[PBE+D3(BJ)] ZrPtSe2Te2 (Pm) (remark: doubtful): density of states within about 0.2 eV of the Fermi energy = 0.153 states/eV per atom
[DFT-PBEsol] Fe4Ni, (100) film, about 12 Å thick ({211} on the underlying cubic axes), with Mn for the outermost Fe: density of states within about 0.2 eV of the Fermi energy = 1.480 states/eV per atom, spin polarisation near the Fermi level = -2.22 %, maximum spin magnetic moment on a single atom = 2.433 μ_B
[DFT-PBEsol] Ti4CN (I-4m2): density of states within about 0.2 eV of the Fermi energy = 0.525 states/eV per atom
[DFT (LDA)] Ni3Sn2Sb2 (C2/m): density of states within about 0.2 eV of the Fermi energy = 0.424 states/eV per atom, G_Hill = 50.17 GPa, Young's modulus (Voigt–Reuss–Hill average) = 132.1 GPa